{"compound": "BaPt₂Cu₃", "space_group": "No. 191", "method": "r2SCAN meta-GGA", "volume-specific absorption cross-section σ_abs/V of a small sphere in H₂O (400–700 nm) [μm²/μm³]": 19, "volume-specific absorption cross-section σ_abs/V of a small sphere in H₂O (700–1350 nm) [μm²/μm³]": 5.9}
{"compound": "ScPt₆Ga", "space_group": "No. 123", "method": "r2SCAN meta-GGA", "volume-specific absorption cross-section σ_abs/V of a small sphere in H₂O (400–700 nm) [μm²/μm³]": 9.2, "volume-specific absorption cross-section σ_abs/V of a small sphere in H₂O (700–1350 nm) [μm²/μm³]": 4.1}
{"compound": "Mg7Ga2Al2", "space_group": "P-1", "method": "r2SCAN meta-GGA", "volume-specific absorption cross-section σ_abs/V of a small sphere in H₂O (400–700 nm) [μm²/μm³]": 7.3, "volume-specific absorption cross-section σ_abs/V of a small sphere in H₂O (700–1350 nm) [μm²/μm³]": 2.4}
{"compound": "CaScNi2Si4", "space_group": "Amm2", "method": "r2SCAN meta-GGA", "volume-specific absorption cross-section σ_abs/V of a small sphere in H₂O (400–700 nm) [μm²/μm³]": 15, "volume-specific absorption cross-section σ_abs/V of a small sphere in H₂O (700–1350 nm) [μm²/μm³]": 9.3}
{"compound": "Y₃Ni₃Ga", "space_group": "No. 63", "method": "r2SCAN meta-GGA", "volume-specific absorption cross-section σ_abs/V of a small sphere in H₂O (400–700 nm) [μm²/μm³]": 19, "volume-specific absorption cross-section σ_abs/V of a small sphere in H₂O (700–1350 nm) [μm²/μm³]": 5.6}
{"compound": "BaPdPtSn₂", "space_group": "No. 119", "method": "r2SCAN meta-GGA", "volume-specific absorption cross-section σ_abs/V of a small sphere in H₂O (400–700 nm) [μm²/μm³]": 26, "volume-specific absorption cross-section σ_abs/V of a small sphere in H₂O (700–1350 nm) [μm²/μm³]": 7.9}
{"compound": "Ti₃Rh₃Ge₂Si", "space_group": "No. 189", "method": "r2SCAN meta-GGA", "volume-specific absorption cross-section σ_abs/V of a small sphere in H₂O (400–700 nm) [μm²/μm³]": 11, "volume-specific absorption cross-section σ_abs/V of a small sphere in H₂O (700–1350 nm) [μm²/μm³]": 4.5}
{"compound": "NbPt₈Zn₂", "space_group": "No. 12", "method": "r2SCAN meta-GGA", "volume-specific absorption cross-section σ_abs/V of a small sphere in H₂O (400–700 nm) [μm²/μm³]": 10, "volume-specific absorption cross-section σ_abs/V of a small sphere in H₂O (700–1350 nm) [μm²/μm³]": 3.7}
{"compound": "Y₂Ag", "space_group": "No. 63", "method": "r2SCAN meta-GGA", "volume-specific absorption cross-section σ_abs/V of a small sphere in H₂O (400–700 nm) [μm²/μm³]": 25, "volume-specific absorption cross-section σ_abs/V of a small sphere in H₂O (700–1350 nm) [μm²/μm³]": 7.5}
{"compound": "Ba₃Rh₄Sn₄", "space_group": "No. 217", "method": "r2SCAN meta-GGA", "volume-specific absorption cross-section σ_abs/V of a small sphere in H₂O (400–700 nm) [μm²/μm³]": 19, "volume-specific absorption cross-section σ_abs/V of a small sphere in H₂O (700–1350 nm) [μm²/μm³]": 7.8}
{"compound": "Ca3IrAl3Ge2", "space_group": "P-62m", "method": "r2SCAN meta-GGA", "volume-specific absorption cross-section σ_abs/V of a small sphere in H₂O (400–700 nm) [μm²/μm³]": 16, "volume-specific absorption cross-section σ_abs/V of a small sphere in H₂O (700–1350 nm) [μm²/μm³]": 5.7}
{"compound": "Y₄InSn₃", "space_group": "No. 25", "method": "r2SCAN meta-GGA", "volume-specific absorption cross-section σ_abs/V of a small sphere in H₂O (400–700 nm) [μm²/μm³]": 14, "volume-specific absorption cross-section σ_abs/V of a small sphere in H₂O (700–1350 nm) [μm²/μm³]": 7.9}